DFT results

O-site-doped ZnO (P63mc, [Se]/([Se]+[O]) = 2.78%, N_Se = 1.2×10²¹ cm⁻³), neutral dopants on a regular lattice, r2SCAN cell of the dopant-free crystal, SOC off by TASK on r²SCAN geometries (remark: not checked against measurements) -> zone-folding-corrected conduction-band group velocity relative to the undoped band's, at the Fermi level that one electron per dopant would give 1.01, unfolded conduction-band spectral weight at the Fermi level expected for one electron per dopant 95 %, relative Se weight in conduction-band states at the one-electron-per-dopant filling level 1.7 %, projected weight of the undoped conduction band on the atom to be replaced, at the level one electron per dopant would reach 1.5 %
amorphous In-Ga-Zn oxide (In:Ga:Zn = 4:1:1), O atom (bonded to 3 In; 2.26 Å from the defect) at an O vacancy (charge +2; the missing O was bonded to 3 In and 1 Zn; nearest metals In at 2.4 Å, In at 2.4 Å, In at 2.5 Å, Zn at 2.5 Å and Zn at 3.2 Å) by HSE06 on r²SCAN geometries (remark: such values missed their lab check; a learned potential made the glass) -> ¹⁷O QCC (C_Q) 4.70 MHz
TiI₄ + SiH₂Cl₂ → Ti(SiHCl₂)I₃ + HI (silylation, gas phase) by transition-state theory with Eckart tunneling on CCSD(T)//ωB97X-D3(BJ) (remark: not checked against measurements; its basis overbinds saddles with such heavy atoms, so the barrier is probably too low) -> decadic logarithm of the reaction rate constant in cm³ per molecule per second at 100 °C in the high-pressure limit -41.6, decadic logarithm of the reaction rate constant in cm³ per molecule per second at 200 °C in the high-pressure limit -35.7, decadic logarithm of the reaction rate constant in cm³ per molecule per second at 300 °C in the high-pressure limit -31.8, decadic logarithm of the reaction rate constant in cm³ per molecule per second at 400 °C in the high-pressure limit -29.1
an isolated pair of neutral Na and Sb atoms, lowest electronic state found, relative to the separate atoms by scalar-relativistic ωB97M-V (remark: not checked against measurements) -> interatomic potential energy U(r) at r = 0.2 Å 10070.4 eV, interatomic potential energy U(r) at r = 0.25 Å 6200.6 eV, interatomic potential energy U(r) at r = 0.3 Å 4107.3 eV, interatomic potential energy U(r) at r = 0.35 Å 2865.5 eV, interatomic potential energy U(r) at r = 0.4 Å 2042.4 eV, interatomic potential energy U(r) at r = 0.45 Å 1472.4 eV
Pt on free-standing 1L h-BN with a single-ring hexavacancy, adatom at its binding site by r²SCAN+rVV10 -> net atomic charge of Pt from Bader analysis -0.21 e, site-projected moment of Pt (Hirshfeld scheme) 0.00 μ_B, total magnetization 0 μ_B, minimum Pt–B separation 1.93 Å
a-InGaZnO (In:Ga:Zn = 1:4:1), Ga atom (bonded to 4 O; 2.42 Å from the defect) at an O vacancy holding two H (charge +2; as one H on metal and a hydroxyl; the missing O was bonded to 1 In and 2 Ga; nearest metals Ga at 1.6 Å, Ga at 2.0 Å, In at 2.6 Å, Ga at 3.2 Å and Ga at 3.3 Å) by LAK on r²SCAN geometries (remark: such values missed their lab check; a learned potential made the glass) -> gallium-71 quadrupolar coupling C_Q 11.7 MHz
gas-phase dissociative electron attachment e⁻ + GaMe3(NH3) → GaMe2(NH3)⁻ (as loosely held pieces) + CH3 by CCSD(T)//ωB97X-D3(BJ) (remark: not checked against measurements) -> thermochemical threshold at 0 K 2.70 eV
gas-phase ligand exchange InCp + AlCl3 → InCl + AlCpCl2 by PBE0-D3(BJ)//ωB97X-D3(BJ) (remark: not checked against measurements) -> enthalpy change from reactants to products at 298 K 16.8 kJ/mol